Computed values

## FeAu₇ (Fm3̄m)
optB88-vdW results
electronic DOS in a window of about ±0.2 eV centered on the Fermi energy: 0.942 states/eV per atom
degree of spin polarisation around E_F: -66.06 %
maximum atom-resolved spin moment: 2.949 μ_B

## CoNi₃Ge₂ (P4mm), at the lattice parameters of PtNi₃Ge₂
PBEsol+SOC results
electronic DOS in a window of about ±0.2 eV centered on the Fermi energy: 0.770 states/eV per atom
maximum atom-resolved spin moment: 0.472 μ_B
maximum magnitude of the site-projected orbital moment: 0.044 μ_B

## Cs₂IrCl₂Br₄ (I4/mmm)
PBEsol results
electronic DOS in a window of about ±0.2 eV centered on the Fermi energy: 0.822 states/eV per atom
degree of spin polarisation around E_F: -62.61 %
maximum atom-resolved spin moment: 0.558 μ_B

## Ti₃GaC (Pm3̄m), (001)-plane biaxial strain: -1.5%
LDA results
electronic DOS in a window of about ±0.2 eV centered on the Fermi energy: 0.630 states/eV per atom